Simulation summary

| formula | system | theory | remark | log10 of the prefactor of the reaction from the adsorbed state in s⁻¹ at 250 °C | base-10 logarithm of the unimolecular rate constant from the adsorbed state in s⁻¹ at 250 °C |
|---|---|---|---|---|---|
| amorphous SiO2 surface bearing 4.1 OH groups per nm² | reaction O-H* + HfCp2Cl2 → O-Hf(C5H5)2Cl* + HCl (HfCp2Cl2 = dichlorobis(cyclopentadienyl)hafnium) at a full inhibitor layer of (dimethylamino)trimethylsilane (bound by SiMe3(NMe2) + H* → SiC3H9* + C2H7N; 2.8 per nm²), surface cell area 1.45 nm², p = 10 Pa | transition-state theory on r2SCAN+rVV10 | not checked against measurements; a higher saddle may lie on the way; one patch of a glass that a learned potential made; the slab has a lower form; with estimated vibrations | 10.6 | -19.2 |